Calculated properties

Ir5Co4 (space group Immm) by DFT (r2SCAN) => calculated band gap 0.00 eV
Mn2RbSe4 (space group P2/m) by r2SCAN+DMFT at 600 K with a fixed double counting, paramagnetic, with an assumed rate for phonons => resistivity at 600 K by DMFT 505 μΩ cm, Seebeck coefficient at 600 K by DMFT -43.8 μV/K
NbGe2 (space group P6222) by DFT (r2SCAN) => volume 16.2 Å³/atom
TaRu2 (space group Pnma), (100) surface by DFT (r2SCAN) => work function 4.18 eV
Mg5Rh2 (space group P63/mmc) by DFT-PBEsol => bulk modulus 76 GPa
BeCN2 (space group I-4m2) by DFT (r2SCAN) => net moment 0.00 μB/atom
ZrY2O5 (space group Pnma), temperature: 300 by DFT (r2SCAN) => lattice thermal conductivity along c at 300 K by the Boltzmann equation in r2SCAN 4.34 W/(m K)
ZnLa5Te4 (space group I4/m) by r2SCAN+rVV10 => volume 33.1 Å³/atom